Calculated properties

According to r²SCAN, Hf3Ti3C4 (space group P3m1) (external pressure of 4 GPa) has a lattice parameter a of 3.163 Å, a unit cell dimension c of 15.59 Å, a crystal density of 8.941 g/cm³, a nearest-neighbor distance averaged over all atoms of 2.151 Å, a minimum first-shell distance around Hf of 2.180 Å and a longest Hf bond length in the first coordination shell of 2.312 Å.
At the GGA-PBE level, RbO4I (space group F-43m) (external pressure of 6 GPa) (remark: doubtful) shows a computed lowest direct bandgap of 1.772 eV.
At the GGA-PBEsol level, ScCu2InO4 (space group C2/m) (under uniaxial strain of +0.75% in the [001] direction) shows an energy relative to the unstrained structure of 0.250 meV per atom and a uniaxial stress (+ tensile, − compressive) of 1.003 GPa.
According to r²SCAN, NbSnS2 (space group P6_3/mmc) (external pressure of 1.5 GPa) has a volume change of -1.781 %.
According to GGA-PBE, ScYBiAlO6 (space group R3) has a computed lowest direct bandgap of 2.659 eV.
According to GGA-PBEsol, ScAuGa (space group P6_3mc) (-1.6% biaxial strain parallel to (0001)) has a density of states within about 0.2 eV of the Fermi energy of 0.685 states/eV per atom.
At the GGA-PBEsol level, Mg8S7Se (space group P3m1) shows a hole eff. mass (directional harmonic avg.) of 0.709 m0.
At the GGA-PBEsol level, a two-dimensional crystal of YCI shows a density of states within about 0.2 eV of the Fermi energy of 0.273 states/eV per atom.
According to HSE06@PBE, ZrWO5 (space group I4mm) has a computed VBM–CBM gap of 3.17 eV.
According to GGA-PBEsol, AuCu3Sn4 (space group C2/m) (+1.6% biaxial strain parallel to (001)) has a lattice parameter a of 12.69 Å, a unit-cell parameter b of 4.260 Å, a unit cell dimension c of 7.184 Å, a crystal density of 9.088 g/cm³, a nearest-neighbor distance averaged over all atoms of 2.611 Å and a minimum first-shell distance around Cu of 2.514 Å.
At the MACE-MPA-0 (machine-learned potential) level, Ge15Si (space group Pm) (under uniaxial strain of -1.5% in the [010] direction) shows an energy relative to the unstrained structure of 1.921 meV per atom and a uniaxial stress (+ tensile, − compressive) of -1.790 GPa.
According to MACE-MPA-0 (machine-learned potential), B5NP2As2 (space group R3m) (remark: without LO-TO splitting) has a maximum zone-center phonon frequency (no LO-TO splitting) of 855 cm⁻¹.